1. Zr in place of Hf at the 180° domain wall on (010) in polar orthorhombic (Pca21) Hf0.5Zr0.5O2, with the tetragonal pattern reversed and the polar layers in register, which is locally Pbca, cations ordered in planes that alternate along c, charge 0, defect at (0, 0, 0) of the non-polar parent's cell, one defect per 53 Å² of wall: r2SCAN on r2SCAN+rVV10 geometries (remark: not checked against measurements) binding energy to the wall (positive if they attract) 0.002 eV, size of its energy difference between the two domains 0.000 eV
2. missing O atom at the (010) 180° domain wall of ferroelectric orthorhombic HfO₂ (space group Pca2₁), Pbca-like boundary, tetragonal distortion in antiphase, polar layers in registry, net defect charge +2 e, at reduced coordinates (0.25, 0.25, 0.25) of the nonpolar parent phase, 4-fold O site, one defect every 53 Å² of boundary: HSE06 on r2SCAN+rVV10 geometries (remark: not checked against measurements; uncorrected for its images' field, which can attract the wall) binding energy to the wall (positive if they attract) -0.002 eV, size of its energy difference between the two domains 0.001 eV
3. Al_Hf–V_O pair at the 180° domain wall lying in the (100) plane of the polar o-phase (Pca2₁) of HfO₂, with the tetragonal pattern reversed and the polar layers in register, charge +1, defect at (0, 0, 0) and (0.25, -0.25, 0.25) of the non-polar parent's cell, 3-fold O site, one defect per 51 Å² of wall: PBEsol on r2SCAN+rVV10 geometries (remark: not checked against measurements; the defect changes its form as the wall passes; a layer can be half reversed, so the wall's places are only nominal; the wall slides freely from some places; the wall is held partway through a step, so it depends on the defects' spacing; uncorrected for its images' field, which can attract the wall) binding energy to the wall (positive if they attract) 0.989 eV
4. hafnium substituted on the zirconium site at the 180° domain wall on (100) in ferroelectric Pca2_1 ZrO₂, with the tetragonal pattern reversed and the polar layers in register, charge 0, defect at (0, 0, 0) of the non-polar parent's cell, one defect per 51 Å² of wall: r2SCAN on r2SCAN+rVV10 geometries (remark: not checked against measurements) binding energy to the wall (positive if they attract) 0.004 eV, size of its energy difference between the two domains 0.000 eV
5. La in place of Hf at the 180° domain wall on (010) in polar orthorhombic (Pca21) Hf0.5Zr0.5O2, with the tetragonal pattern reversed and the polar layers in register, which is locally Pbca, cations ordered in planes that alternate along c, at +1% biaxial strain across the polar axis, charge -1, defect at (0, 0, 0) of the non-polar parent's cell, one defect per 53 Å² of wall: r2SCAN on r2SCAN+rVV10 geometries (remark: not checked against measurements; uncorrected for its images' field, which can attract the wall) binding energy to the wall (positive if they attract) 0.093 eV, size of its energy difference between the two domains 0.000 eV
6. strontium substituted on the hafnium site at the 180° domain wall on (100) in ferroelectric Pca2_1 HfO₂, tetragonal mode preserved across the wall, polar layers in registry, charge state -2, defect at (0, 0, 0) in the nonpolar parent cell, one defect per 51 Å² of wall: r2SCAN+rVV10 (remark: not checked against measurements; the fixed cell favours places midway through a step; uncorrected for its images' field, which can attract the wall) binding energy to the wall (positive if they attract) 0.182 eV
7. Y_Hf–V_O pair at the 180° domain wall lying in the (100) plane of the polar o-phase (Pca2₁) of HfO₂, with the tetragonal pattern reversed and the polar layers in register, charge +1, defect at (0, 0, 0) and (-0.25, -0.25, 0.25) of the non-polar parent's cell, 3-fold O site, one defect per 51 Å² of wall: HSE06 on r2SCAN+rVV10 geometries (remark: not checked against measurements; the wall slides freely from some places; the wall is held partway through a step, so it depends on the defects' spacing; uncorrected for its images' field, which can attract the wall) binding energy to the wall (positive if they attract) 1.220 eV
8. substitutional Sr on the Ba site at the 180° domain wall lying in the (100) plane of tetragonal BaTiO₃, biaxially clamped to SrTiO₃ along a and b, defect charge state 0, located at (0, 0, 0) of the paraelectric parent cell, periodic wall area 65 Å² per defect: LDA on r2SCAN+rVV10 geometries (remark: not checked against measurements) binding energy to the wall (positive if they attract) 0.000 eV, size of its energy difference between the two domains 0.000 eV
9. neodymium substituting for aluminum at the 180-degree domain wall on (112̄0) in wurtzite AlN, inversion domain boundary of armchair type, q = 0, areal defect density 1/(107 Å²): HSE06 on r2SCAN+rVV10 geometries (remark: not checked against measurements) binding energy to the wall (positive if they attract) 0.042 eV, size of its energy difference between the two domains 0.000 eV
10. Sc_Al–V_N complex at the 180° (101̄0) domain wall in wurtzite AlN, IDB*, zigzag orientation, q = +1, defect components at r1 = (0.333, 0.667, 0) and r2 = (-0.333, 0.333, 0) (non-polar parent cell), wall cross-section 93 Å² per defect: HSE06 on r2SCAN+rVV10 geometries (remark: not checked against measurements; uncorrected for its images' field, which can attract the wall) binding energy to the wall (positive if they attract) 0.311 eV, size of its energy difference between the two domains 0.000 eV
11. tantalum substituted on the zirconium site at the 180° domain wall on (010) in ferroelectric Pca2_1 ZrO₂, Pbca-like wall, tetragonal mode reversed, polar layers in registry, charge state +1, defect at (0, 0, 0) in the nonpolar parent cell, one defect per 54 Å² of wall: r2SCAN on r2SCAN+rVV10 geometries (remark: not checked against measurements; uncorrected for its images' field, which can attract the wall) binding energy to the wall (positive if they attract) -0.006 eV, size of its energy difference between the two domains 0.002 eV
12. proton bound to O at the 180° domain wall on (100) in tetragonal PbTiO3, biaxially clamped to SrTiO₃ along a and b, defect charge state +1, located at (0.5, 0.5, 0) of the paraelectric parent cell, periodic wall area 65 Å² per defect: LDA on r2SCAN+rVV10 geometries (remark: not checked against measurements; uncorrected for its images' field, which can attract the wall) binding energy to the wall (positive if they attract) 0.174 eV, size of its energy difference between the two domains 0.002 eV
13. Y_Hf–V_O pair at the 180° domain wall lying in the (110) plane of the polar o-phase (Pca2₁) of Hf₀.₅Zr₀.₅O₂, wall reversing the tetragonal pattern but preserving polar-layer alignment, cations ordered in alternating c planes, one defect pair per 74 Å² of wall, overall charge +1, nonpolar parent-cell positions (0, 0, 0) and (0.25, -0.25, -0.25), oxygen site with 3-fold coordination: r2SCAN on r2SCAN+rVV10 geometries (remark: not checked against measurements; the defect changes its form as the wall passes; a layer can be half reversed, so the wall's places are only nominal; the wall slides freely from some places; the wall is held partway through a step, so it depends on the defects' spacing; uncorrected for its images' field, which can attract the wall) binding energy to the wall (positive if they attract) 0.707 eV
14. a vacancy of N at the 180° domain wall on (10-10) in wurtzite AlN, the zigzag inversion boundary IDB*, at +4% biaxial strain across the polar axis, charge +1, one defect per 94 Å² of wall: LDA on r2SCAN+rVV10 geometries (remark: not checked against measurements; uncorrected for its images' field, which can attract the wall) binding energy to the wall (positive if they attract) 0.144 eV, size of its energy difference between the two domains 0.000 eV
15. substitutional W on the Ti site at the 180° domain wall lying in the (100) plane of tetragonal PbTiO₃, biaxially clamped to SrTiO₃ along a and b, defect charge state +2, located at (0.5, 0.5, 0.5) of the paraelectric parent cell, periodic wall area 65 Å² per defect: PBEsol on r2SCAN+rVV10 geometries (remark: not checked against measurements; uncorrected for its images' field, which can attract the wall) binding energy to the wall (positive if they attract) 0.034 eV, size of its energy difference between the two domains 0.001 eV
16. lanthanum substituted on the hafnium site at the 180° domain wall on (100) in ferroelectric Pca2_1 HfO₂, tetragonal mode preserved across the wall, polar layers in registry, charge state -1, defect at (0, 0, 0) in the nonpolar parent cell, one defect per 51 Å² of wall: PBEsol on r2SCAN+rVV10 geometries (remark: not checked against measurements; the wall slides freely from some places; the fixed cell favours places midway through a step; uncorrected for its images' field, which can attract the wall) binding energy to the wall (positive if they attract) 0.165 eV